Computed values

CH3CH(CH3)OH on (CH3)3CN-precovered Mo(110) (2.9 (CH3)3CN/nm²), 1.75 nm² surface supercell by r2SCAN+rVV10//rev-vdW-DF2 (remark: the same calculation in rev-vdW-DF2 missed its lab check on clean surfaces) -> Ead (negative = bound) -0.59 eV